DFT results

HSE06-D3(BJ)//r²SCAN+rVV10 predicts that the reaction Hf(PEt3)* + 4 Cl* → Hf vacancy + HfCl4(PEt3)(g) at a top Hf atom (originally bonded to 4 O and 3 Cl) on Cl-terminated m-HfO2(-111) (9.2 Cl nm⁻²) (1.31 nm² cell) (remark: not checked against measurements; a state may be metastable; includes the strain of a crowded layer; may include a rearrangement of the surface) has a desorption energy of the etch product of 2.25 eV.

HSE06-D3(BJ)//r²SCAN+rVV10 predicts that the reaction Ni* + 2 Cl* → Ni vacancy + NiCl2(g) at a top Ni atom (originally bonded to 5 Cl) on NiCl2 (10-14) surface (1.44 nm² cell) (remark: not checked against measurements) has a desorption energy of the etch product of 3.31 eV.

HSE06-D3(BJ)//r²SCAN+rVV10 gives the reaction ZnCl2(NH3)* + 2 H* (on O) → Zn vacancy holding 2 H + ZnCl2(NH3)(g) at a top Zn atom (originally bonded to 3 O) on clean (10-10)-oriented slab of wurtzite ZnO (1.34 nm² cell) (remark: not checked against measurements; a state may be metastable) a desorption energy of the etch product of 3.36 eV.

HSE06-D3(BJ)//r²SCAN+rVV10 predicts that the reaction Mg(CH3)2* → Mg vacancy + Mg(CH3)2(g) at a top Mg atom (originally bonded to 5 F) on MgF2 (110) surface (1.58 nm² cell) (remark: not checked against measurements) has a desorption energy of the etch product of 3.04 eV.

rev-vdW-DF2//r²SCAN+rVV10 gives the reaction Zr(hfac)4* → Zr vacancy + Zr(hfac)4(g) at a top Zr atom (originally bonded to 6 F) on (100) face of β-ZrF4 (1.54 nm² cell) (remark: not checked against measurements; a state may be metastable; crowded by its periodic images) a desorption energy of the etch product of 1.10 eV.

RPBE//r²SCAN+rVV10 gives the reaction Ir(acac)2* → Ir(acac)2(g) at the added Ir atom (originally bonded to 3 Ir) on Ir(111) slab with an adatom (1.59 nm² cell) (remark: not checked against measurements) a desorption energy of the etch product of 0.21 eV.

r²SCAN+rVV10 predicts that the reaction RuCl2(CO)* → RuCl2(CO)(g) at the added Ru atom (originally bonded to 3 Ru) on Ru(0001) slab with an adatom (1.57 nm² cell) (remark: not checked against measurements; a state may be metastable; another spin state is close in energy) has a desorption energy of the etch product of 4.74 eV.

rev-vdW-DF2//r²SCAN+rVV10 predicts that the reaction InCl* + 2 F* → In vacancy + InF2Cl(g) at a top In atom (originally bonded to 6 F) on InF3 (01-12) surface (1.17 nm² cell) (remark: not checked against measurements) has a desorption energy of the etch product of 4.02 eV.

rev-vdW-DF2//r²SCAN+rVV10 predicts that the reaction Y(PMe3)* + 3 F* → Y vacancy + YF3(PMe3)(g) at a top Y atom (originally bonded to 8 F) on YF3(010) (1.66 nm² cell) (remark: not checked against measurements) has a desorption energy of the etch product of 5.35 eV.

rev-vdW-DF2//r²SCAN+rVV10 predicts that the reaction AlCl3(py)* + 3 H* (on O) → Al vacancy holding 3 H + AlCl3(py)(g) (py = pyridine) at a top Al atom (originally bonded to 3 O) on bare a-Al2O3 (1.11 nm² cell) (remark: not checked against measurements; one patch of a glass that a learned potential made) has a desorption energy of the etch product of 2.20 eV.

RPBE//r²SCAN+rVV10 gives the reaction La(DME)* + 3 F* → La vacancy + LaF3(DME)(g) (DME = 1,2-dimethoxyethane) at a top La atom (originally bonded to 9 F) on LaF3 (0001) surface (1.33 nm² cell) (remark: not checked against measurements) a desorption energy of the etch product of 1.96 eV.

r²SCAN+rVV10 predicts that the reaction Zr(Me2amd)2* + 2 F* → ZrF2(Me2amd)2(g) (Me2amd = N,N'-dimethylacetamidinate) at the added Zr atom (originally bonded to 6 F) on β-phase ZrF4(100) with a single added ZrF4 unit (1.54 nm² cell) (remark: not checked against measurements) has a desorption energy of the etch product of 3.16 eV.

RPBE//r²SCAN+rVV10 gives the reaction Ga(dmae)2* + F* → Ga vacancy + GaF(dmae)2(g) (dmae = 2-dimethylaminoethoxide) at a top Ga atom (originally bonded to 3 F and 2 O) on fluorinated β-Ga2O3(010) with 11.6×10¹⁴ F/cm² (1.37 nm² cell) (remark: not checked against measurements; a state may be metastable; the surface is metastable, as it has a lower form) a desorption energy of the etch product of 1.39 eV.

ωB97M-V//r²SCAN+rVV10 gives the reaction Sn(HCOO)* + 3 F* → Sn vacancy + SnF3(HCOO)(g) at a top Sn atom (originally bonded to 5 O and 1 F) on rutile SnO2(110) fluorinated to a coverage of 9.3 F atoms/nm² (1.29 nm² cell) (remark: not checked against measurements; a state may be metastable; sensitive to the slab's thickness) a desorption energy of the etch product of 5.73 eV.

r²SCAN+rVV10 predicts that the reaction LaH3* → La vacancy + LaH3(g) at a top La atom (originally bonded to 8 Cl) on LaCl3 (10-10) surface (1.96 nm² cell) (remark: not checked against measurements) has a desorption energy of the etch product of 5.54 eV.

RPBE//r²SCAN+rVV10 gives the reaction Zr(NH3)2* + 4 F* → Zr vacancy + ZrF4(NH3)2(g) at a top Zr atom (originally bonded to already come out onto the surface, 6.4 Å from its site, and has 6 F) on fluorinated (-111)-oriented slab of monoclinic ZrO2 with 18.0 × 10¹⁴ fluorine atoms per cm² (in a rebuilt form of the surface, 1.33 nm² cell) (remark: not checked against measurements; includes a rearrangement of the surface; the surface has many rebuilt forms, and lower ones may exist; the surface is metastable, as it has a lower form) a desorption energy of the etch product of 0.84 eV.

RPBE//r²SCAN+rVV10 gives the reaction AlCl* + 2 F* → Al vacancy + AlF2Cl(g) at a top Al atom (originally bonded to 5 F) on α-AlF3(01-12) at its fivefold site (1.92 nm² cell) (remark: not checked against measurements; a state may be metastable) a desorption energy of the etch product of 2.28 eV.

RPBE//r²SCAN+rVV10 gives the reaction Co(NMe3)2* + 2 Cl* → Co vacancy + CoCl2(NMe3)2(g) at a top Co atom (originally bonded to 5 Cl) on CoCl2 (10-14) surface (1.49 nm² cell) (remark: not checked against measurements) a desorption energy of the etch product of -0.89 eV.

HSE06-D3(BJ)//r²SCAN+rVV10 gives the reaction Y(HCOO)* + 2 F* → Y vacancy + YF2(HCOO)(g) at a top Y atom (originally bonded to 3 O and 3 F) on fluorinated bixbyite Y2O3(111), with 3.1 F per nm² (1.94 nm² cell) (remark: not checked against measurements; a state may be metastable) a desorption energy of the etch product of 8.01 eV.

rev-vdW-DF2//r²SCAN+rVV10 gives the reaction GaCl2* + F* → GaFCl2(g) at the added Ga atom (originally bonded to 6 F) on (01-12) surface of GaF3 with one extra GaF3 unit (2.01 nm² cell) (remark: not checked against measurements) a desorption energy of the etch product of 1.94 eV.

rev-vdW-DF2//r²SCAN+rVV10 gives the reaction Hf(acnac)2* + 2 F* → Hf vacancy + HfF2(acnac)2(g) (acnac = 4-iminopent-2-en-2-olate) at a top Hf atom (originally bonded to 6 F) on HfF4 (100) surface (1.52 nm² cell) (remark: not checked against measurements; a state may be metastable) a desorption energy of the etch product of 2.95 eV.

HSE06-D3(BJ)//r²SCAN+rVV10 gives the reaction Zn(Me2amd)* + F* → Zn vacancy + ZnF(Me2amd)(g) (Me2amd = N,N'-dimethylacetamidinate) at a top Zn atom (originally bonded to 5 F) on ZnF2 (110) surface (1.65 nm² cell) (remark: not checked against measurements) a desorption energy of the etch product of 3.60 eV.

ωB97M-V//r²SCAN+rVV10 predicts that the reaction TiCl3* + F* → Ti vacancy + TiFCl3(g) at a top Ti atom (originally bonded to 4 O and 2 F) on fluorinated anatase TiO2(101) at 10.3 F/nm² (1.16 nm² cell) (remark: not checked against measurements; a state may be metastable) has a desorption energy of the etch product of 2.19 eV.

RPBE//r²SCAN+rVV10 gives the reaction Co(acac)* → Co(acac)(g) at the added Co atom (originally bonded to 3 Co) on Co(0001) slab with an adatom (1.31 nm² cell) (remark: not checked against measurements; a state may be metastable) a desorption energy of the etch product of 2.37 eV.